When the C11b MoSi2(110) / 7 atomic planes of N-terminated rock-salt TaN(111) / C11b MoSi2(110) junction (listed from the bottom up, matched at 3:7:3 surface cells, strained by up to 3.3%, each crystal's close-packed rows turned from the last one's by 19° then 19°) is calculated with r2SCAN meta-GGA (remark: an idealized interface; a layer is distorted or partly rebuilt), the interlayer spacing (between the lower MoSi2 and the TaN) is 2.95 Å, the shortest Si-N distance (between the lower MoSi2 and the TaN) is 2.58 Å and the shortest Mo-N distance (between the lower MoSi2 and the TaN) is 3.46 Å.